Calculated properties

r²SCAN+D3(BJ) run on AgNCO in P2₁/m, monoclinic, [100] axis strained uniaxially by -3% finished: E_strained − E_unstrained = 1.210 meV per atom, stress along the uniaxial loading direction (positive for tension) = -0.958 GPa